Simulation summary

| Formula | Symmetry | System | Theory | Remark | Result |
|---|---|---|---|---|---|
| tetragonal SnAg₃Ba | I4mm, No. 107 | Zn(Ag) (5-fold site), sublattice concentration 1/15 | r2SCAN+D3(BJ) | doubtful: the average over energy may be far from the value at the Fermi level itself, and can even change the other way | DOS near EF (about ±0.4 eV) 0.391 states/eV per atom |
| monoclinic HfSi₂ (hafnium disilicide) | C2/c, No. 15 | - | r²SCAN | - | DOS near EF (about ±0.4 eV) 0.241 states/eV per atom |
| ScIrBi | F-43m | neutral Ir vacancy, 24-atom cell | r²SCAN | - | DOS near EF (about ±0.4 eV) 0.737 states/eV per atom |
| MoSn2 | I4/mcm | Ge substituting for Sn, 1 in 16 | r2SCAN-L | - | DOS near EF (about ±0.4 eV) 0.471 states/eV per atom |
| monoclinic Ni₈Zr₃Mg | Cm, No. 8 | neutral Va(Ni) (site 4 of 4), 36-atom supercell | r2SCAN+rVV10 | - | DOS near EF (about ±0.4 eV) 0.763 states/eV per atom |
| tetragonal AlMn₂Si | P4/mmm, No. 123 | neutral Va(Al), 32-atom supercell | r²SCAN | - | DOS near EF (about ±0.4 eV) 0.542 states/eV per atom; spin polarisation near the Fermi level -43.46 %; net magnetic moment of the simulation cell (spin only) 22.23 μ_B; maximum spin magnetic moment on a single atom 2.804 μ_B |
| orthorhombic Ga₃AgSr₂ | Fmmm, No. 69 | Al(Ga) (site 1 of 2), sublattice concentration 1/18 | GGA-PBEsol | - | DOS near EF (about ±0.4 eV) 0.596 states/eV per atom |
| cubic PdCr₃ | Pm3̄n, No. 223 | - | DFT-LDA | - | DOS near EF (about ±0.4 eV) 1.378 states/eV per atom |